First-principles data

[PBEsol ΔSCF on r²SCAN+rVV10 geometries] bare Cu(111), Cl atom (bonded to Mo, and to 2 Cu of the surface; one of 2 alike) of intact adsorbed MoOCl4, coverage 1.14 per nm² (remark: not checked against measurements; at best metastable, as a reacted form is lower): chemical shift of the chlorine 2p3/2 binding energy relative to chlorine bonded to molybdenum in MoOCl₄ vapour, corrected by adding the work function of the adsorbate-free surface = -2.01 eV
[r²SCAN ΔSCF on r²SCAN+rVV10 geometries] clean NiSi(010) (Pnma setting, b the shortest axis), Cl atom (bonded to Si of the surface) of reacted BCl3 (split into BCl2 (on Ni and Si) and Cl (on Si)), at a coverage of 0.89/nm² (remark: not checked against measurements; the thin slab distorts; the surface is metastable, as it has a lower form; other products may be lower): chemical shift of the chlorine 2p3/2 binding energy relative to chlorine bonded to boron in BCl₃ vapour, corrected by adding the work function of the adsorbate-free surface = -3.71 eV, initial-state contribution to the Cl 2p3/2 core-level shift relative to Cl bonded to B in gas-phase BCl₃, with the work function of the adsorbate-free surface added = -0.79 eV, final-state contribution to the Cl 2p3/2 core-level shift relative to Cl bonded to B in gas-phase BCl₃, with the work function of the adsorbate-free surface added = -2.92 eV
[r²SCAN ΔSCF on r²SCAN+rVV10 geometries] Si(100)-(2×1), with one OH and one H on each dimer, and every OH on the same side of the row, Cl atom (bonded to Si of the surface) of reacted BCl3 (split into BCl2HO (with OH from the slab, with no bond to the surface) and Cl (on Si)), coverage 0.85 per nm² (remark: not checked against measurements; other products may be lower): Cl 2p3/2 binding energy shift relative to Cl bonded to B in gas-phase BCl₃ = -3.26 eV, Cl 2p3/2 initial-state shift vs. B-bound Cl in BCl₃(g) = -0.96 eV, final-state relaxation contribution to the Cl 2p3/2 chemical shift from chlorine bonded to boron in the free BCl₃ molecule = -2.30 eV
[HSE06 ΔSCF on r²SCAN+rVV10 geometries] α-cristobalite SiO₂(101) surface with 2.4 OSi(CH3)3 and 2.4 OH groups per nm², Cl atom (bonded to Ta; Cl-Ta 2.26 Å) of intact adsorbed TaCl5, at a coverage of 0.61/nm² (remark: not checked against measurements; one of several forms of this termination): Cl 2p3/2 binding energy shift vs. Ta-bonded Cl in gaseous TaCl₅ (Cl–Ta bond length 2.27 Å) = -1.58 eV
[PBEsol ΔSCF on r²SCAN+rVV10 geometries] Al₂O₃ (amorphous, 7.2 surface OH per nm²), Cl atom (bonded to Nb; one of 5 alike) of intact adsorbed NbCl5, at a coverage of 0.90/nm² (remark: not checked against measurements; one small patch, and a learned potential made the glass; the surface is metastable, as it has a lower form): Cl 2p3/2 binding energy shift vs. Nb-bonded Cl in gaseous NbCl₅ (Cl–Nb bond length 2.32 Å) = -1.46 eV
[RPBE ΔSCF on r²SCAN+rVV10 geometries] bare TiN(100), Cl atom (bonded to Ti of the surface) of reacted SiHCl3 (split into Cl2HSi (on Ti) and Cl (on Ti)), coverage 0.86 per nm² (remark: not checked against measurements; other products may be lower): chemical shift of the chlorine 2p3/2 binding energy relative to chlorine bonded to silicon in SiHCl₃ vapour, corrected by adding the work function of the adsorbate-free surface = -5.88 eV
[PBEsol ΔSCF on r²SCAN+rVV10 geometries] bare Ru(0001), Cl atom (in Cl2Ti; bonded to Ti, and to Ru of the surface; one of 2 alike) of the adsorbed product of the step TiCl3* → TiCl2* + Cl* (earlier: TiCl4 dissociates at its bond to Cl), coverage 0.99 per nm² (remark: not checked against measurements; the product may have lower forms): chemical shift of the chlorine 2p3/2 binding energy relative to chlorine bonded to titanium in TiCl₄ vapour, corrected by adding the work function of the adsorbate-free surface = -2.16 eV
[PBEsol ΔSCF on r²SCAN+rVV10 geometries] bare Mo(110), Cl atom (in Cl3Mo; bonded to Mo, and to 2 Mo of the surface) of the adsorbed product of the step MoCl4* → MoCl3* + Cl* (earlier: MoCl5 dissociates at its bond to Cl), coverage 0.89 per nm² (remark: not checked against measurements; the product may have lower forms): chemical shift of the chlorine 2p3/2 binding energy relative to chlorine bonded to hydrogen in HCl vapour, corrected by adding the work function of the adsorbate-free surface = -3.42 eV